* AgScZr2 (P4mm): HSE06 hybrid DFT computed band-gap energy 0.00 eV
* L12 Fe3Ge, (001) biaxial strain, ε = +0.8%: r2SCAN meta-GGA (remark: without LO-TO splitting) maximum zone-center phonon frequency (no LO-TO splitting) 299 cm⁻¹
* SnCaF6 (P312, no. 149): G0W0+BSE binding energy E_bind of the lowest momentum-direct exciton 2.764 eV, photon energy of the first optically allowed exciton resonance 7.362 eV, n(589 nm) with excitonic effects 1.446
* Nb2Mg3O8 (C2/m, no. 12): DFT-LDA conduction-band effective mass 2.15 m_0